compound & symmetry & case & theory & remark & result \\
\hline
the first intermediate in the aqueous oxidation of the Si-Ge bond of SiH(OH)2-GeH3 (a cluster model of SiGe) by H2O2 with HCl & - & 3 further explicit waters, etchant at 1 mol/L, its parts already together, multistep oxidation; at this point: adduct & B3LYP-D4/C-PCM & - & d(Si–Ge) for the bond to the leaving group 2.400 Å \\
reaction Ru(dmpd)2* → Ru(dmpd)* + dmpd* on Ru(0001) precovered with 1.3 dmpd per nm² & - & 1.59 nm² cell, dmpd: 2,4-dimethylpentadienyl & optB88-vdW//rev-vdW-DF2 & the same calculation in rev-vdW-DF2 missed its lab check on clean surfaces' barriers; the saddle is mainly another motion than the bond's breaking & forward activation barrier from the adsorbed reactant 1.15 eV \\
hexagonal wurtzite CdS (P6₃mc) containing 5.5×10²⁰ Ga per cm³ on Cd sites, 2.78% of them & - & without spin-orbit coupling, r2SCAN+rVV10 cell size and shape kept as before doping, periodically spaced neutral dopants & HSE06 on r2SCAN geometries & this method missed its lab check & rigid-band blue shift of the absorption edge of the undoped host at the same electron density 1.106 eV; optical mass m_opt of the unperturbed host bands filled to the same electron concentration 0.358 mₑ; unscreened ħω_p (undoped host, rigid bands, same electron concentration) 1.46 eV \\
4H-SiC & P63mc & interstitial Ta, 4H polytype, charge +2, spin 1/2, about Cs symmetry, nucleus: Si with 3 C at 1.76 to 1.92 Å and 1 Ta at 2.26 Å, 2.26 Å from the atom with the most spin & HSE06 & the isotropic part lacks core polarization & Fermi-contact hyperfine coupling a for silicon-29 10.4 MHz; b(²⁹Si) (A∥ = a + 2b) 2.70 MHz \\
bare rhodium (111) substrate & - & band of the bend of CH bonded to two C and Rh (mixed with the C-C stretch of CH bonded to two C and Rh; the highest in wavenumber of 6 such; 2 modes per cell) at the reacting site before the step C5H5* + H* → CpH (earlier: CpH dissociates at a bond to H), slab model with a cell area of 1.0 nm² & r2SCAN+rVV10 & such values missed their lab check in r2SCAN+rVV10 & harmonic frequency ω of the band's lowest-frequency mode 1362 cm^-1; highest harmonic frequency in the band 1386 cm^-1 \\
gaseous SnF2(NH2)2 & - & name: diamidodifluorotin & binary-encounter-Bethe (BEB) theory on G0W0 levels//ωB97X-D3(BJ) & this method missed its lab check & peak total electron-impact ionisation cross-section 10.8 Å² \\
diamond cubic Si & Fd-3m & Au on Si's site next to interstitial vanadium (V, which isn't a vacancy), charge +2, spin 1, about C2v symmetry, nucleus: Si with 4 Si at 2.34 to 2.35 Å, 4.8 Å from the atom with the most spin, mean of 2 alike & PBEsol on HSE06 geometries & - & Voronoi spin population of the atom 0.021 electrons \\
amorphous 1:1:2 indium-gallium-zinc oxide & - & Zn atom (bonded to 4 O; 3.39 Å from the defect) at an O vacancy (charge +2; the missing O was bonded to 1 Ga and 3 Zn; nearest metals Zn at 2.1 Å, Zn at 2.3 Å, Ga at 2.9 Å, Zn at 2.9 Å and Zn at 3.4 Å) & r²SCAN & such values missed their lab check; a learned potential made the glass & ⁶⁷Zn NQCC (C_Q) -10.6 MHz; electric field gradient asymmetry parameter 0.67 \\
beta-Si3N4 & - & Ti_Si-C_Si associate, spin magnetic moments of 0 and 1 μB in charge states -2 and -3, respectively, metastable in charge state -2 & r²SCAN & it has rearranged away from the named sites; such barriers missed their lab check, and real ones can be far lower & classical electron capture barrier at charge -2 from the configuration coordinate diagram 0.01 eV; Marcus barrier height for electron trapping at the defect with charge -2 0.01 eV \\
amorphous InGaZnO4 with 6.9 OH/nm² & - & band of the O-H stretch of OH bonded to Ga and Ti (one mode per cell) at the reacting site after the step O-H* + TiCl4 → O-TiCl3* + HCl, slab model with a cell area of 1.2 nm² & PBEsol & not checked against measurements; one small patch, and a learned potential made the glass; the product may have lower forms; rough, from few k-points & IIR per cell (in-plane, x + y) 59 km/mol \\
Al1 C1 Ti2 & P63/mmc & Y_Al center & PBEsol on r2SCAN geometries & not checked against measurements & solution energy of Y relative to bulk Y and bulk Al 1.42 eV \\
a-GaZnO (Ga:Zn = 2:1) & - & O atom (bonded to 3 Ga; 2.22 Å from the defect) at an O vacancy with one H 2.6 Å away (charge -1; as H on metal; the missing O was bonded to 3 Ga; the metals nearest to the vacant site are Ga at 1.4 Å, Ga at 1.6 Å, Ga at 2.2 Å, Ga at 3.4 Å and Zn at 3.4 Å) & r²SCAN & not checked against measurements; a learned potential made the glass; metals trap two of the electrons; without the cell's charged background, about 0.2 eV higher per unit of positive charge; with the core hole its sign may differ & initial-state ΔBE(O 1s) vs. the O mean in the defect-free film 0.30 eV; defect-induced initial-state shift in the O 1s binding energy of the same atom -0.34 eV \\
(Na, Nb) co-substituted perovskite SrTiO3 (2 Na on Sr sites and 2 Nb on Ti sites per 8 formula units) & - & single stress-free SQS, space group P1, pseudocubic axes a ≤ b ≤ c, single-domain response at 0 K and constant strain & PBEsol & the same calculation in r2SCAN+rVV10 missed its lab check; functionals give different space groups; seems to include a switch that may be irreversible; the cell is polar, so this may be a frozen ferroelectric's response; omits the quantum motion that keeps real SrTiO3 non-polar & differential permittivity along a averaged over fields from −1 to +1 MV/cm 240; polarization change ΔP along a under 1 MV/cm applied in the dielectrically stiffer sense 11.96 μC cm⁻²; energy storage density at 1 MV/cm along the a axis, in the stiffer sense 4.88 J/cm³; field-induced polarization along a at 1 MV/cm (softer sense) 30.43 μC cm⁻²; capacitive energy density at an a-axis electric field of 1 MV/cm with the softer polarity 9.55 J/cm³ \\
amorphous HfO2/amorphous SiO2 heterostructure & - & O atom (bonded to 4 Hf at 2.06 to 2.65 Å; 2.5 Å from the defect's centre; 5.2 Å into the amorphous HfO2 from the interface) at interstitial H (charge +1; 4.0 Å into the amorphous HfO2 from the interface) in a stack & PBEsol ΔSCF on HSE06 geometries & atoms' shifts narrowly missed their lab check; one small model of the interface; includes a wider rearrangement of the stack & defect-induced shift in the O 1s binding energy of the same atom -0.08 eV; O 1s chemical shift due to initial-state effects, relative to the same atom in the defect-free system -0.04 eV; final-state component of the O 1s CLS vs. the same atom in the defect-free cell -0.04 eV \\
Si3≡Si• dangling bond near the HfSiO4/Si(001) interface & - & 0.6 Å into the Si from interface 1, the upper (001) face of Si against HfSiO4, total charge 0, reaction: Si-H + H′2 → Si-H′ + HH′ & r²SCAN & one path at one site in one model; the same calculation in HSE06 missed its lab check & Ea (forward) 1.60 eV; Ea,rev 1.60 eV; ΔE_rxn 0.00 eV \\
(101)-oriented α-cristobalite SiO2 with 4.9 single surface silanol groups per square nanometer & - & etch step (*O)3SiF + HF(g) + H2O(g) → (*O)2SiF2 + *OH + H2O(g) (HF breaking the Si-O back bond, with H2O as the proton's relay; biaxially strained by -2%), lateral cell size: 1.57 nm² & r2SCAN+rVV10 & this method missed its lab check on barriers & energy barrier from the adsorbed reactants to the transition state 1.30 eV; saddle-point energy relative to the separated-reactant asymptote -0.05 eV; backward barrier from the surface-bound products 0.46 eV \\
C on O's site with added H near the interface of amorphous SiO2 on amorphous InGaZnO4 (model 2) & - & a-InGaZnO4 side of interface 1, d = 3.7 Å & HSE06 & one site in one model; includes a wider rearrangement of the stack; an unsure charge correction; the passivant doesn't stay bonded at the defect; its depth differs with its charge; not checked against measurements & H binding energy relative to interstitial H 5.0 Å into a-InGaZnO4, positive if bound, EF at the VBM of a-InGaZnO4 -0.52 eV; binding energy (positive if bound) relative to interstitial H 5.0 Å into the amorphous InGaZnO4, Fermi level at mid-gap of amorphous InGaZnO4 -0.52 eV; binding energy (positive if bound) relative to interstitial H 5.0 Å into the amorphous InGaZnO4, Fermi level at the CBM of amorphous InGaZnO4 -0.52 eV \\
amorphous In-Ga-Zn oxide (In:Ga:Zn = 5:1:6) & - & O atom (bonded to 4 Zn; 3.19 Å from the defect) at an O vacancy holding one H (charge -1; as H on metal; the missing O was bonded to 2 In and 2 Zn; nearest metals Zn at 2.0 Å, In at 2.0 Å, Zn at 2.2 Å, In at 2.4 Å and Zn at 3.1 Å) & r²SCAN & such values missed their lab check; a learned potential made the glass; it may ionize in a larger cell; metals trap two of the electrons, and in HSE06 such forms are almost never as stable as charge +1; the sign means little, as η is near 1 & ¹⁷O NMR quadrupolar coupling parameter C_Q 2.16 MHz; electric field gradient asymmetry parameter 0.96 \\
ordered Hf0.5Zr0.5O2 & Pc & W_Hf-Sc_Hf associate, polar orthorhombic, layer-by-layer Hf/Zr ordering on (001), defect charge +1 & r²SCAN & such values missed their lab check & initial-state O 1s core-level binding energy shift relative to the pristine crystal for an atom 3.9 Å from the defect center (higher value of 2 inequivalent site types at that distance) 0.38 eV; O 1s XPS binding energy shift from the pristine host (initial-state approximation, one atom 4.0 Å away from the defect center) -0.09 eV \\
the reactant complex of the gas-phase abstraction Rh(MeCp)(chd) + F → Rh(cyclo[C(CH2)CHCHCHCH])(chd) + HF & - & doublet; chd: 1,3-cyclohexadiene & r2SCAN-D4//ωB97X-D3(BJ) & not checked against measurements & ΔH(298 K) relative to separated reactants -231.2 kJ mol⁻¹ \\
reaction Al(C2H5)(Cp)* → Al(C2H5)* + (Cp)* on Al/Rh-terminated RhAl(110) & - & - & harmonic transition-state theory on RPBE//rev-vdW-DF2 & an adsorbate's ring lies on the surface, and has nearly left its metal & log₁₀ of the forward rate constant kf (s⁻¹) at 200 °C 11.4; log₁₀ of the forward rate constant kf (s⁻¹) at 300 °C 11.8; log₁₀ of the forward rate constant kf (s⁻¹) at 400 °C 12.1 \\
gaseous ScH(OiPr)2 & - & name: hydridodiisopropoxoscandium & G0W0@ωB97X-D3(BJ)//ωB97X-D3(BJ) & not checked against measurements & binding energy of occupied level 13, counted from the highest, with levels of like energy grouped 24.3 eV; binding energy of occupied level 14, counted from the highest, with levels of like energy grouped 29.8 eV; binding energy of occupied level 15, counted from the highest, with levels of like energy grouped 38.8 eV \\
amorphous In-Zn oxide (In:Zn = 5:1) & - & In atom (with a share of the trapped electrons; neighbours O at 2.02, 2.16 and 2.29 Å; nearest metal In at 2.89 Å; 2.79 Å from the defect) at interstitial H (charge -1; as a hydroxyl; nearest metals Zn at 2.6 Å, In at 2.6 Å, In at 2.7 Å, In at 2.8 Å and In at 2.8 Å) & r²SCAN & such values missed their lab check, which had only other elements; a learned potential made the glass; it may ionize in a larger cell; metals trap two of the electrons, and in HSE06 such forms are almost never as stable as charge +1; includes a lasting rearrangement of the glass & ¹¹⁵In quadrupolar coupling constant C_Q -418 MHz; electric field gradient asymmetry parameter 0.78 \\
Ni in the Σ11 (113) symmetric grain boundary with a [1-10] tilt axis in bcc Mo & - & replacing Mo, 1.01 solute atoms per nm² & r2SCAN + Landauer transport & this method missed its lab check on pure metals' clean boundaries; may not be converged & ΔRA relative to the clean boundary 0.046 fΩ m²; resistance-area product 0.903 fΩ m²; electron reflection coefficient R (mean) 52.4 %; Landauer conductance per unit area 0.5801 ×10¹⁵ S/m² \\
bare C54-TiSi2(001) & - & O atom (in CH3O; bonded to C, and to Ti of the surface) of reacted SiMe3(OMe) (split into C3H9Si (on Si and Ti) and CH3O (on Ti)), coverage 0.64 per nm² & r2SCAN on r2SCAN+rVV10 geometries & the thin slab distorts; the surface is metastable, as it has a lower form; other products may be lower & net Bader charge of the oxygen atom in the ground state -1.18 e; Q_Bader of O (final state, incl. core-hole charge) -0.73 e; screening electrons gained by the adsorbate with the core hole (Bader count, which overstates charge transfer) 0.49 \\
ordered Mg0.75Cd0.25Te & P-43m & As_Te center, ordered alloy & r2SCAN+rVV10 with HSE06 band edges + a polaron self-interaction correction & this method missed its lab check on levels & E_ZPL (electron capture, initial charge 0) 1.89 eV; lattice relaxation energy for electron capture by the 0 charge state 0.45 eV; mean phonon energy Eph for capture of an electron by the 0 charge state 27 meV; lower limit of the Huang-Rhys parameter for electron capture at q = 0 16.2; classical electron capture barrier ΔEb (initial charge 0) 1.17 eV; full width at half maximum of the emission band at 300 K for electron capture at charge 0 0.37 eV \\
Ti2CN & I41/amd & B migration by the interstitial mechanism, in the slowest direction, along [001] & PBEsol + harmonic transition-state theory on rescaled r2SCAN geometries and vibrations & not checked against measurements; most of the impurity would be trapped at vacancies, so a measured diffusivity would be lower & log₁₀[D(100 °C)/(m² s⁻¹)] -25.5; log₁₀[D(400 °C)/(m² s⁻¹)] -17.0; log₁₀[D(800 °C)/(m² s⁻¹)] -13.1; Arrhenius activation energy Ea of diffusion at 400 °C 1.40 eV; base-10 logarithm of the Arrhenius prefactor for diffusion in m²/s at 400 °C -6.5 \\
the aqueous conversion of [Zn(C6H8N3O2)(H2O)3]⁺ (octahedral, singlet, ligand bound by 1 amine N, 1 carboxyl O and 1 ring N, protonated at ring N) to [Zn(C6H8N3O2)(H2O)]⁺ (tetrahedral, singlet, ligand bound by 1 amine N, 1 carboxyl O and 1 ring N, protonated at ring N) & - & balanced by liquid water; ligand, in any protonation state: L-histidinate & LC-ωPBE-D3(BJ)/SMD//B3LYP-D4 with no outer waters & not checked against measurements & standard Gibbs energy change (ΔG°, 25 °C) 6.1 kJ mol⁻¹ \\
clean, distorted cubic TaN(100) surface & - & surface Ta atom (bonded to 5 N and H; 0.7 Å below the adsorbate-free surface's top heavy atom) beside intact adsorbed Sn(NMe2)4, adsorbed at a surface density of 0.65 × 10¹⁴ per cm² & RPBE ΔSCF on r2SCAN+rVV10 geometries & its lab check passed, but had no case like this; the thin slab distorts; the surface is metastable, as it has a lower form; the slab is probably too thin, so it may be 0.4 eV off; its calibration, in a metal, may not carry over; at best metastable, as a reacted form is lower & EB(Ta 4f7/2) (EF = 0, calibrated to one experimental line) 23.63 eV \\
substitutionally doped 2H-MoTe2 (P63/mmc, V on Mo, site fraction 12.5%, N_V = 1.6×10²¹ cm⁻³) & - & layered bulk, neutral dopants in a periodic supercell, undoped r2SCAN+rVV10 lattice parameters, without SOC & r2SCAN on r2SCAN+rVV10 geometries & not checked against measurements; the band is ill-defined at some k-points & Bloch spectral weight of the unfolded band at the Fermi level EF 70 %; projection of the band onto V atoms at the Fermi surface 20 %; site-projected band weight at the Fermi surface (replaced atom, before doping) 10 % \\
a-InZnO (In:Zn = 1:2) & - & O atom (bonded to 2 In and 2 Zn; to 2 In and 3 Zn without the defect; 3.40 Å from the defect) at interstitial H (charge +1; as a hydroxyl; nearest metals Zn at 2.3 Å, Zn at 2.5 Å, Zn at 2.5 Å, In at 2.6 Å and Zn at 2.7 Å) & r²SCAN & such values missed their lab check; a learned potential made the glass; the sign means little, as η is near 1 & ¹⁷O NMR quadrupolar coupling parameter C_Q -2.68 MHz; electric field gradient asymmetry parameter 0.93 \\
a free-standing (112) film of 8 cation layers cut from tetragonal (P42/nmc) HfO2 & - & indexed on a 3.6 × 3.6 × 5.2 Å cell, with 3 HF taken up on each face per 36 Å² cell & r2SCAN+rVV10 & not checked against measurements; the bare film is only metastable; it may have no barrier to the lower form; sensitive to the arrangement of H; only metastable & IP − IP_bare (each from the bulk valence band edge and averaged over both faces) 1.66 eV \\